r2SCAN ΔSCF on r2SCAN+rVV10 geometries predicts that a C atom (in C7H19HfN2O; bonded to 3 H and O) of the adsorbed product of the step O-Hf(NEtMe)3* + MeOH → O-Hf(NEtMe)2(OMe)* + HNEtMe (earlier: Hf(NEtMe)4 binds at O-H and loses NEtMe as HNEtMe) on α-cristobalite SiO2(101) with 4.9 single silanols per nm² (coverage 0.61 per nm²) (remark: its lab check passed, but had no case like this; the product may have lower forms) has a core-level C 1s binding energy (from the vacuum level of the adsorbate-free surface, calibrated to one measured line) of 291.63 eV.
RPBE ΔSCF on r2SCAN+rVV10 geometries gives a C atom (bonded to 3 H and N; 1.5 Å above the adsorbate-free surface's top heavy atom) of intact adsorbed Sn(NMe2)4 on Ru(0001), with a quarter layer of O in hcp hollows (2×2) (coverage 0.99 per nm²) (remark: its lab check passed, but had no case like this; at best metastable, as a reacted form is lower; a bond of the surface opens) a core-level C 1s binding energy (from the Fermi level, calibrated to one measured line) of 284.66 eV.